1. CaCuO2 [Amm2]: rev-vdW-DF2 maximum local magnetic moment 0.27 μ_B, μ_0M_s 0.00 T, energy of the lowest non-ferromagnetic order relative to the ferromagnetic state -7 meV per magnetic atom; vs measured: CaCuO2 (P4/mmm): ordered moment 0.51 μB (for Cu)
2. CsCaInTe3 [Cmcm, No. 63], element: Cs: a learned potential, harmonic, on a structure that the potential relaxed and DFT didn't minimum optical mode frequency at Γ from a machine-learning force field (MLFF, imaginary modes negative) 20 cm^-1, highest Γ-point phonon frequency without LO-TO splitting (machine-learning potential) 210 cm^-1, minimum phonon frequency over cell-doubling q-points with a machine-learned interatomic potential (negative values denote imaginary frequencies) 4 cm^-1, largest imaginary phonon frequency from a machine-learning potential (given as negative, 0 if none) 0 cm^-1, highest phonon wavenumber calculated with a machine-learning force field 216 cm^-1, MLIP-predicted mean phonon wavenumber 101 cm^-1
3. La17Sc15O48 [P-1, No. 2]: r2SCAN meta-GGA (remark: without LO-TO splitting) highest Γ-point phonon frequency 663 cm^-1
4. CsAgPdCl6 [F-43m, No. 216]: r2SCAN meta-GGA electron effective mass m* 0.37 m_0
5. YPdGa [Pnma, No. 62]: r2SCAN meta-GGA mean atomic volume 19.6 Å^3/atom
6. Ti2Nb8Cu [I4/mmm, No. 139]: r2SCAN meta-GGA magnetization M 0.00 μB/atom
7. HfNBr [Pmmn, No. 59]: a calculation of effective masses (r2SCAN on HSE06+D3's structure, without spin-orbit coupling) mean hole effective mass mh* 0.66 m_0, electron DOS mass 1.44 m_0, electron effective mass in the lightest direction 0.32 m_0, interband spacing to the next-higher band at the electron band edge 1.10 eV, valence-band DOS effective mass 1.28 m_0, lowest hole effective mass in any crystal direction 0.37 m_0
8. BiMg2O2(PO4) [Cmcm, No. 63]: HSE06, of the electrons alone, at long wavelengths birefringence Δn 0.128, refractive index 1.781